{"compound": "K2AgFeI6", "space_group": "P21/c", "method": "a learned potential, which relaxed it where DFT didn't", "volume V from ML-potential-only geometry optimization [Å³/atom]": 34.76, "MLFF formation energy at the MLFF-optimized geometry [eV per atom]": -0.829, "energy above the convex hull after relaxation with a machine-learned potential alone [meV atom⁻¹]": 44}
{"compound": "KLaRe2O6", "space_group": "Pmma", "method": "a learned potential, which relaxed it where DFT didn't", "volume V from ML-potential-only geometry optimization [Å³/atom]": 12.32, "MLFF formation energy at the MLFF-optimized geometry [eV per atom]": -2.149, "energy above the convex hull after relaxation with a machine-learned potential alone [meV atom⁻¹]": 119}
{"compound": "CsFeSn2O6", "space_group": "Pm", "method": "a learned potential, which relaxed it where DFT didn't", "volume V from ML-potential-only geometry optimization [Å³/atom]": 17.90, "MLFF formation energy at the MLFF-optimized geometry [eV per atom]": -1.862, "energy above the convex hull after relaxation with a machine-learned potential alone [meV atom⁻¹]": 61}
{"compound": "Zr2AlN", "space_group": "P63/mmc", "method": "the learned potential PET-MAD, at its own relaxed structure and not DFT's", "volume V from ML-potential-only geometry optimization [Å³/atom]": 16.42, "MLFF formation energy at the MLFF-optimized geometry [eV per atom]": -1.202, "energy above the convex hull after relaxation with a machine-learned potential alone [meV atom⁻¹]": 79}
{"compound": "GeRuO4", "space_group": "I41md", "method": "a learned potential, which relaxed it where DFT didn't", "volume V from ML-potential-only geometry optimization [Å³/atom]": 9.76, "MLFF formation energy at the MLFF-optimized geometry [eV per atom]": -1.501, "energy above the convex hull after relaxation with a machine-learned potential alone [meV atom⁻¹]": 42}
{"compound": "Li5ScS4", "space_group": "R-3m", "method": "a learned potential, which relaxed it where DFT didn't", "volume V from ML-potential-only geometry optimization [Å³/atom]": 15.35, "MLFF formation energy at the MLFF-optimized geometry [eV per atom]": -1.645, "energy above the convex hull after relaxation with a machine-learned potential alone [meV atom⁻¹]": 108}
{"compound": "K5Fe2P4", "space_group": "I222", "method": "a learned potential, which relaxed it where DFT didn't", "volume V from ML-potential-only geometry optimization [Å³/atom]": 27.44, "MLFF formation energy at the MLFF-optimized geometry [eV per atom]": -0.302, "energy above the convex hull after relaxation with a machine-learned potential alone [meV atom⁻¹]": 118}
{"compound": "AgIrO3", "space_group": "R-3c", "method": "a learned potential, which relaxed it where DFT didn't", "volume V from ML-potential-only geometry optimization [Å³/atom]": 11.09, "MLFF formation energy at the MLFF-optimized geometry [eV per atom]": -0.383, "energy above the convex hull after relaxation with a machine-learned potential alone [meV atom⁻¹]": 175}
{"compound": "Li4Fe2Sc3S9", "space_group": "P3m1", "method": "a learned potential, which relaxed it where DFT didn't", "volume V from ML-potential-only geometry optimization [Å³/atom]": 18.07, "MLFF formation energy at the MLFF-optimized geometry [eV per atom]": -1.576, "energy above the convex hull after relaxation with a machine-learned potential alone [meV atom⁻¹]": 49}
{"compound": "KAu3As2", "space_group": "P1", "method": "the learned potential PET-MAD, at its own relaxed structure and not DFT's", "volume V from ML-potential-only geometry optimization [Å³/atom]": 30.80, "MLFF formation energy at the MLFF-optimized geometry [eV per atom]": -0.255, "energy above the convex hull after relaxation with a machine-learned potential alone [meV atom⁻¹]": 19}
{"compound": "Na2Fe5S8", "space_group": "P-4", "method": "a learned potential, which relaxed it where DFT didn't", "volume V from ML-potential-only geometry optimization [Å³/atom]": 22.00, "MLFF formation energy at the MLFF-optimized geometry [eV per atom]": -0.564, "energy above the convex hull after relaxation with a machine-learned potential alone [meV atom⁻¹]": 162}
{"compound": "Sr2Ca2Mn3O9", "space_group": "Imm2", "method": "a learned potential, which relaxed it where DFT didn't", "volume V from ML-potential-only geometry optimization [Å³/atom]": 12.27, "MLFF formation energy at the MLFF-optimized geometry [eV per atom]": -2.658, "energy above the convex hull after relaxation with a machine-learned potential alone [meV atom⁻¹]": 48}
{"compound": "SmCd2Ga2", "space_group": "I4/mmm", "method": "a learned potential, which relaxed it where DFT didn't", "volume V from ML-potential-only geometry optimization [Å³/atom]": 21.15, "MLFF formation energy at the MLFF-optimized geometry [eV per atom]": -0.443, "energy above the convex hull after relaxation with a machine-learned potential alone [meV atom⁻¹]": 14}
{"compound": "KPbVO4", "space_group": "P-1", "method": "a learned potential, which relaxed it where DFT didn't", "volume V from ML-potential-only geometry optimization [Å³/atom]": 17.62, "MLFF formation energy at the MLFF-optimized geometry [eV per atom]": -2.059, "energy above the convex hull after relaxation with a machine-learned potential alone [meV atom⁻¹]": 53}
{"compound": "TiO2", "space_group": "C2/c", "method": "the learned potential PET-MAD, at its own relaxed structure and not DFT's", "volume V from ML-potential-only geometry optimization [Å³/atom]": 10.91, "MLFF formation energy at the MLFF-optimized geometry [eV per atom]": -3.270, "energy above the convex hull after relaxation with a machine-learned potential alone [meV atom⁻¹]": 70}
{"compound": "TlAu3Se2", "space_group": "P-3m1", "method": "a learned potential, which relaxed it where DFT didn't", "volume V from ML-potential-only geometry optimization [Å³/atom]": 25.42, "MLFF formation energy at the MLFF-optimized geometry [eV per atom]": -0.028, "energy above the convex hull after relaxation with a machine-learned potential alone [meV atom⁻¹]": 90}
{"compound": "antimony(III) sulfide", "space_group": "P21/m", "method": "a learned potential, which relaxed it where DFT didn't", "volume V from ML-potential-only geometry optimization [Å³/atom]": 25.02, "MLFF formation energy at the MLFF-optimized geometry [eV per atom]": -0.288, "energy above the convex hull after relaxation with a machine-learned potential alone [meV atom⁻¹]": 26}
{"compound": "MgNi2GaH", "space_group": "P4/mmm", "method": "a learned potential, which relaxed it where DFT didn't", "volume V from ML-potential-only geometry optimization [Å³/atom]": 10.79, "MLFF formation energy at the MLFF-optimized geometry [eV per atom]": -0.323, "energy above the convex hull after relaxation with a machine-learned potential alone [meV atom⁻¹]": 33}
{"compound": "CaReO3", "space_group": "Pnma", "method": "a learned potential, which relaxed it where DFT didn't", "volume V from ML-potential-only geometry optimization [Å³/atom]": 11.62, "MLFF formation energy at the MLFF-optimized geometry [eV per atom]": -2.245, "energy above the convex hull after relaxation with a machine-learned potential alone [meV atom⁻¹]": 47}
{"compound": "LaPt2Al", "space_group": "Cmcm", "method": "a learned potential, which relaxed it where DFT didn't", "volume V from ML-potential-only geometry optimization [Å³/atom]": 20.02, "MLFF formation energy at the MLFF-optimized geometry [eV per atom]": -1.118, "energy above the convex hull after relaxation with a machine-learned potential alone [meV atom⁻¹]": 3}
{"compound": "Ba3Mn2O5", "space_group": "I213", "method": "a learned potential, which relaxed it where DFT didn't", "volume V from ML-potential-only geometry optimization [Å³/atom]": 20.41, "MLFF formation energy at the MLFF-optimized geometry [eV per atom]": -2.246, "energy above the convex hull after relaxation with a machine-learned potential alone [meV atom⁻¹]": 327}
{"compound": "CsCu2Se2", "space_group": "C2/m", "method": "the learned potential PET-MAD, at its own relaxed structure and not DFT's", "volume V from ML-potential-only geometry optimization [Å³/atom]": 24.34, "MLFF formation energy at the MLFF-optimized geometry [eV per atom]": -0.636, "energy above the convex hull after relaxation with a machine-learned potential alone [meV atom⁻¹]": 19}
{"compound": "Cu3MoO6", "space_group": "P1", "method": "a learned potential, which relaxed it where DFT didn't", "volume V from ML-potential-only geometry optimization [Å³/atom]": 11.74}
{"compound": "YbAuAs", "space_group": "F-43m", "method": "the learned potential PET-OMATPES, at its own relaxed structure and not DFT's", "volume V from ML-potential-only geometry optimization [Å³/atom]": 22.95, "MLFF formation energy at the MLFF-optimized geometry [eV per atom]": -0.853, "energy above the convex hull after relaxation with a machine-learned potential alone [meV atom⁻¹]": 120}
{"compound": "LiGdMg7Ru", "space_group": "P4/mmm", "method": "a learned potential, which relaxed it where DFT didn't", "volume V from ML-potential-only geometry optimization [Å³/atom]": 21.63, "MLFF formation energy at the MLFF-optimized geometry [eV per atom]": 0.036, "energy above the convex hull after relaxation with a machine-learned potential alone [meV atom⁻¹]": 111}
{"compound": "barium pentafluoroaluminate", "space_group": "Cmcm", "method": "a learned potential, which relaxed it where DFT didn't", "volume V from ML-potential-only geometry optimization [Å³/atom]": 15.85, "MLFF formation energy at the MLFF-optimized geometry [eV per atom]": -4.069, "energy above the convex hull after relaxation with a machine-learned potential alone [meV atom⁻¹]": 38}
{"compound": "Na2NiN", "space_group": "P-3m1", "method": "a learned potential, which relaxed it where DFT didn't", "volume V from ML-potential-only geometry optimization [Å³/atom]": 15.53, "MLFF formation energy at the MLFF-optimized geometry [eV per atom]": -0.096, "energy above the convex hull after relaxation with a machine-learned potential alone [meV atom⁻¹]": 14}
{"compound": "K2CuI4", "space_group": "P4/mmm", "method": "a learned potential, which relaxed it where DFT didn't", "volume V from ML-potential-only geometry optimization [Å³/atom]": 39.98, "MLFF formation energy at the MLFF-optimized geometry [eV per atom]": -0.987, "energy above the convex hull after relaxation with a machine-learned potential alone [meV atom⁻¹]": 78}
{"compound": "Na2Pb2Fe5O11", "space_group": "C2", "method": "a learned potential, which relaxed it where DFT didn't", "volume V from ML-potential-only geometry optimization [Å³/atom]": 15.94, "MLFF formation energy at the MLFF-optimized geometry [eV per atom]": -1.441, "energy above the convex hull after relaxation with a machine-learned potential alone [meV atom⁻¹]": 199}
{"compound": "Ti3W5Ni2", "space_group": "P4/mmm", "method": "a learned potential, which relaxed it where DFT didn't", "volume V from ML-potential-only geometry optimization [Å³/atom]": 14.95, "MLFF formation energy at the MLFF-optimized geometry [eV per atom]": -0.128, "energy above the convex hull after relaxation with a machine-learned potential alone [meV atom⁻¹]": 45}
{"compound": "Tl4Pb3P4S15", "space_group": "P1", "method": "a learned potential, which relaxed it where DFT didn't", "volume V from ML-potential-only geometry optimization [Å³/atom]": 25.23, "MLFF formation energy at the MLFF-optimized geometry [eV per atom]": -0.415, "energy above the convex hull after relaxation with a machine-learned potential alone [meV atom⁻¹]": 42}
{"compound": "AlRh4S8", "space_group": "P-3m1", "method": "the learned potential PET-MAD, at its own relaxed structure and not DFT's", "volume V from ML-potential-only geometry optimization [Å³/atom]": 17.16, "MLFF formation energy at the MLFF-optimized geometry [eV per atom]": -0.617, "energy above the convex hull after relaxation with a machine-learned potential alone [meV atom⁻¹]": 118}